Formula & Space group & Case & Method & Remark & Energy relative to the unstrained cell [meV/atom] \\
\hline
MgLaCu$_{2}$ & Fm-3m & biaxial ε$_{∥}$ = +3.6%, (111) plane & optB88-vdW & doubtful & 8.617 \\